Simulation summary

formula & case & theory & remark & result \\
\hline
bare TiN(100) slab & reaction [C4H7O]* + Ru(chd)(CO)3 → [C4H7O]Ru(chd)(CO)2* + CO (Ru(chd)(CO)3 = tricarbonyl(1,3-cyclohexadiene)ruthenium) at a full inhibitor layer of butanal (bound by butanal → C4H7O* + ½ H2; 5.6 per nm²), less one molecule per cell,, at a gas pressure of 10 Pa, in a 1.78 nm² simulation cell & transition-state theory on rev-vdW-DF2//r2SCAN+rVV10 & not checked against measurements; its electronic state is in doubt; with estimated vibrations & log10(k/s⁻¹) from the adsorbed state at 250 °C -14.4 \\
Ga2O3 in the amorphous phase & O atom (bonded to 3 Ga; 3.91 Å from the defect) at an O vacancy (charge 0; the missing O was bonded to 4 Ga; nearest metals Ga at 1.5 Å, Ga at 1.8 Å, Ga at 2.3 Å, Ga at 2.3 Å and Ga at 3.4 Å) & HSE06 on r2SCAN geometries & such values missed their lab check; a learned potential made the glass & nuclear quadrupole coupling constant C_Q of ¹⁷O 6.10 MHz \\